formula & case & theory & remark & transition level above valence band of 4H-SiC (0/-1) [eV] \\
\hline
Si vacancy with added 2 H near the interface of SiO2 on 4H-SiC(11-20) & 2.3 Å into the 4H-SiC from interface 1 & DFT-r2SCAN & one site in one model; a broken-symmetry spin state; the same calculation in HSE06 missed its lab check & 1.17 \\